Computed values

[DFT-r2SCAN] MgPbS4Sn2 (P2/m): ρ = 5.265 g/cc, average nearest-neighbour interatomic distance = 2.799 Å, cell length a = 6.990 Å, lattice parameter b = 4.041 Å, unit-cell parameter c = 7.060 Å, β (conventional cell) = 109.2 deg
[DFT-PBEsol] Cl6NaRb2Sm (Fm-3m): ρ = 3.047 g/cc, average nearest-neighbour interatomic distance = 2.877 Å, cell length a = 10.67 Å, average nearest-neighbor distance at the 12-coordinate Rb site = 3.772 Å
[DFT-HSE06] GaO8ScTa2 (Cm): ρ = 6.399 g/cc, average nearest-neighbour interatomic distance = 1.912 Å, cell length a = 12.68 Å, lattice parameter b = 3.851 Å, unit-cell parameter c = 6.732 Å, β (conventional cell) = 107.3 deg
[DFT-r2SCAN] Au2CaPb2Sr (P-3m1): ρ = 9.675 g/cc, average nearest-neighbour interatomic distance = 3.031 Å, cell length a = 4.926 Å, unit-cell parameter c = 7.646 Å, average nearest-neighbor distance at the 3-coordinate Pb site = 2.847 Å